Q: What does DFT-r2SCAN give for ordered Ge$_{0.4}$Si$_{0.6}$ (space group R-3m) (remark: doubtful)?
A: The lattice thermal conductivity along the c axis at 300 K is 56.71 W/(m K).

Q: What does DFT-PBEsol give for Zn3S2Se (space group P63mc)?
A: The computed band gap is 1.56 eV.

Q: What does r²SCAN+SOC give for D022 Pd$_{3}$In (+1% biaxial strain in the (110) plane)?
A: The computed band gap is 0.00 eV.

Q: What does MACE-MPA-0 (machine-learned potential) give for Gd3TiO (space group P-4m2)?
A: The volume is 22.6 Å³ per atom.

Q: What does EAM (force field) give for TaAlCu4 (space group F-43m)?
A: The volume is 13.6 Å³ per atom.

Q: What does DFT-PBEsol give for SrPt2Cd3 (space group P6/mmm)?
A: The volume is 21.4 Å³ per atom.

Task: estimate the DFT-PBEsol result for Ag2Ga2SSe3 (space group C2) (+1.6% biaxial strain in the (001) plane).
Answer: computed smallest direct gap 0.435 eV

Q: What does DFT-r2SCAN give for Ti$_{2}$Ni (space group I4/mmm) (on the lattice of Ti2Pd)?
A: The density of states within about 0.2 eV of the Fermi level is 0.812 states/eV per atom and the mean Fermi velocity is 3.380 10⁵ m/s.

Q: What does PET-OMAD-S+D3(BJ) (machine-learned potential) give for LuScTe$_{2}$BrCl (space group Pmm2) (-3% biaxial strain in the (001) plane) (remark: without LO-TO splitting)?
A: The highest zone-center phonon frequency is 293 cm⁻¹.

Task: estimate the DFT-HSE06 result for Ga$_{2}$GeO$_{5}$ (space group Cmcm).
Answer: formation energy -1.81 eV per atom

Task: estimate the Stillinger-Weber (force field) result for ordered Cd$_{0.5}$Zn$_{0.5}$S$_{0.5}$Se$_{0.5}$ (space group R3m) (-3% uniaxial strain along [0001]).
Answer: energy relative to the unstrained cell 6.993 meV/atom and uniaxial stress, positive in tension -3.132 GPa

Task: estimate the SevenNet-0 (machine-learned potential) result for ordered HgSn$_{0.5}$Ge$_{0.5}$Sb$_{2}$ (space group I-4).
Answer: bulk modulus 36 GPa

Task: estimate the DFT-PBEsol result for GdCuO$_{2}$ (space group P6$_{3}$/mmc) (-3% biaxial strain in the (0001) plane).
Answer: strain normal to the (0001) plane 2.162 %

Q: What does DFT-r2SCAN give for AuGaSnS4 (space group I-4)?
A: The density is 5.135 g/cm³, the mean distance to the nearest neighbour is 2.341 Å, the lattice constant a is 5.648 Å, the lattice constant c is 10.41 Å and the mean distance from the Au site to its 4 nearest neighbours is 2.505 Å.

Q: What does rVV10 give for ordered WOI$_{3.5}$Br$_{0.5}$ (space group P1)?
A: The shear modulus (Hill average) is 16.24 GPa, the Young's modulus (Hill average) is 41.40 GPa, the highest zone-centre vibration of the computed cell is 776.9 cm⁻¹, the energy of mixing from WOBr4 and WOI4 in the I4 structure is 0.885 meV/atom and the Poisson's ratio (Hill average) is 0.275.

Q: What does GLLB-SC give for ZrPtPb (space group F-43m) (on the lattice of ZrPtSn)?
A: The computed smallest direct gap is 1.837 eV.